First-principles data

Task: estimate the LDA result for AlGa$_{2}$MgCa in I$\bar{4}$m2.
Answer: density of electronic states g(E) within roughly 0.2 eV on either side of the Fermi level 0.255 states/eV per atom

Q: What does PBEsol give for the (100) surface of Rh2Pt in Pnma (5.4 Å film)?
A: The density of electronic states g(E) within roughly 0.2 eV on either side of the Fermi level is 2.246 states/eV per atom.

Task: estimate the r2SCAN result for Al$_{2}$TaTiC$_{4}$ in C2/m.
Answer: density of electronic states g(E) within roughly 0.2 eV on either side of the Fermi level 0.297 states/eV per atom

Q: What does HSEsol give for the MoWSi$_{2}$(110) surface in P4mm (slab thickness = 8.9 Å)?
A: The density of electronic states g(E) within roughly 0.2 eV on either side of the Fermi level is 0.336 states/eV per atom.

Q: What does LDA give for the ZnAgY$_{4}$(110) surface in P4/mmm (slab thickness = 7.5 Å)?
A: The density of electronic states g(E) within roughly 0.2 eV on either side of the Fermi level is 1.325 states/eV per atom.

Task: estimate the r2SCAN result for Mg2In3 in R-3m.
Answer: density of electronic states g(E) within roughly 0.2 eV on either side of the Fermi level 0.369 states/eV per atom

Q: What does vdW-DF3-opt2 give for a (100) surface slab of NiRuW$_{2}$ (~8 Å slab cut parallel to {110} of the tetragonal parent structure, with Rh occupying the outermost Ni sites)?
A: The density of electronic states g(E) within roughly 0.2 eV on either side of the Fermi level is 0.982 states/eV per atom.

Q: What does r2SCAN+SOC give for the AlGaPt$_{2}$Sr$_{2}$(110) surface in Ibam (slab thickness = 11.4 Å)?
A: The density of electronic states g(E) within roughly 0.2 eV on either side of the Fermi level is 0.583 states/eV per atom.

Task: estimate the LDA result for the Y$_{3}$Ca(11$\bar{2}$0) surface in P$\bar{6}$m2 (slab thickness = 7.2 Å).
Answer: density of electronic states g(E) within roughly 0.2 eV on either side of the Fermi level 1.925 states/eV per atom

Task: estimate the PBEsol result for MnTaTi in I4mm.
Answer: density of electronic states g(E) within roughly 0.2 eV on either side of the Fermi level 0.961 states/eV per atom, Fermi-surface average of v$_{F}$ 3.242 10⁵ m/s, VRH shear modulus G 76.70 GPa, VRH-averaged elastic modulus E 203.4 GPa, c$_{11}$ 372.1 GPa and c$_{12}$ 95.75 GPa

Task: estimate the HSE06 result for the (11-20) surface of ScPt4Al3 in R-3m (4.3 Å film) (remark: doubtful).
Answer: density of electronic states g(E) within roughly 0.2 eV on either side of the Fermi level 0.418 states/eV per atom

Q: What does LDA give for IrSnS4 in C2/m?
A: The density of electronic states g(E) within roughly 0.2 eV on either side of the Fermi level is 0.735 states/eV per atom.